Computed values

| compound | space group | system | functional | remark | result |
|---|---|---|---|---|---|
| Hg4ZnTe5 | Cm | neutral Hg vacancy (site 3 of 4), 30-atom cell | GGA-PBEsol | - | average outward breathing displacement of the defect's nearest neighbours -0.312 angstrom; maximum atomic displacement in the host lattice 0.323 angstrom |
| ordered Ca3Sn0.5Ge0.5O | Fm-3m | neutral Ca vacancy, 30-atom supercell | GGA-PBEsol | - | average outward breathing displacement of the defect's nearest neighbours 0.131 angstrom; maximum atomic displacement in the host lattice 0.250 angstrom |
| In2GaAs2Sb | P3m1 | neutral Sb vacancy, 24-atom supercell | r²SCAN | - | average outward breathing displacement of the defect's nearest neighbours -0.265 angstrom; maximum atomic displacement in the host lattice 0.501 angstrom |
| ordered W0.5Mo0.5O3 | P4mm | neutral Mo vacancy, 32-atom supercell | GGA-PBEsol | - | average outward breathing displacement of the defect's nearest neighbours -0.144 angstrom; maximum atomic displacement in the host lattice 0.867 angstrom |
| TiMoSi2 | Pmn21 | neutral Si-on-Ti antisite, 32-atom cell | GGA-PBE | - | average outward breathing displacement of the defect's nearest neighbours 0.000 angstrom; maximum atomic displacement in the host lattice 0.138 angstrom |
| Si7C3 | Cm | neutral C vacancy (site 3 of 3), 30-atom supercell | GGA-PBE | - | average outward breathing displacement of the defect's nearest neighbours -0.243 angstrom; maximum atomic displacement in the host lattice 1.386 angstrom |
| ordered Mg0.5Zn0.5O | P3m1 | neutral Zn vacancy (site 1 of 2), 32-atom supercell | GGA-PBE | - | average outward breathing displacement of the defect's nearest neighbours 0.193 angstrom; maximum atomic displacement in the host lattice 0.254 angstrom |
| Ga3AsN2 | Cmc21 | neutral Ga vacancy (3-fold site), 36-atom cell | r²SCAN | doubtful: a label or description may not fit the structure that was computed | average outward breathing displacement of the defect's nearest neighbours 0.484 angstrom |
| CoSbS | P2_13 | neutral Co vacancy, 24-atom supercell | r²SCAN | - | average outward breathing displacement of the defect's nearest neighbours 0.047 angstrom; maximum atomic displacement in the host lattice 0.145 angstrom |
| Pb5HfTi4O15 | Cm | neutral Ti-on-Pb antisite (site 2 of 5), 25-atom cell | r²SCAN | - | average outward breathing displacement of the defect's nearest neighbours -0.063 angstrom; maximum atomic displacement in the host lattice 0.521 angstrom |
| Pb3Ti2SnO9 | Cmm2 | neutral Pb vacancy (site 1 of 2), 30-atom supercell | GGA-PBE | - | average outward breathing displacement of the defect's nearest neighbours 0.216 angstrom; maximum atomic displacement in the host lattice 0.592 angstrom |
| hexagonal GeSb4Te7 | - | neutral Te vacancy (site 2 of 4), 36-atom supercell | rev-vdW-DF2 | - | average outward breathing displacement of the defect's nearest neighbours -0.190 angstrom; maximum atomic displacement in the host lattice 0.198 angstrom |